Simulation summary

compound & symmetry & system & method & remark & result \\
\hline
ScHfRhCo & F$\bar{4}$3m & (1 1 0) face, 8.9-Å-thick slab & GGA-PBEsol & - & mean density of states in a window of roughly ±0.2 eV centred on E$_{F}$ 0.651 states/eV per atom; maximum local spin moment 0.000 μ_B \\
Zr6MoAg & C2/m & (100) surface, 11.6 Å film & HSE & - & mean density of states in a window of roughly ±0.2 eV centred on E$_{F}$ 0.725 states/eV per atom \\
Sc$_{3}$Hf$_{2}$NbN$_{6}$ & C2/m & (0 1 0) face, 14.1-Å-thick slab & r²SCAN & - & mean density of states in a window of roughly ±0.2 eV centred on E$_{F}$ 0.425 states/eV per atom \\
PtAg3 & R-3m & (11-20) surface, 5.6 Å film & HISS & - & mean density of states in a window of roughly ±0.2 eV centred on E$_{F}$ 0.271 states/eV per atom \\
V$_{3}$Ru & Fm$\bar{3}$m & (1 1 0) face, 10.4-Å-thick slab & DFT-LDA & - & mean density of states in a window of roughly ±0.2 eV centred on E$_{F}$ 1.030 states/eV per atom \\
La$_{5}$Ag$_{4}$Cu & P4/mmm & - & HSE & - & mean density of states in a window of roughly ±0.2 eV centred on E$_{F}$ 0.669 states/eV per atom \\
Zr$_{4}$AuGe & P4/mcc & (1 0 1) face, 6.3-Å-thick slab & GGA-PBEsol & - & mean density of states in a window of roughly ±0.2 eV centred on E$_{F}$ 1.270 states/eV per atom \\
Li$_{3}$OsO$_{4}$ & C2/m & (0 1 0) face, 4.3-Å-thick slab & HSE & not the ground state & mean density of states in a window of roughly ±0.2 eV centred on E$_{F}$ 0.189 states/eV per atom; spin polarization around the Fermi energy 100 %; maximum local spin moment 1.120 μ_B \\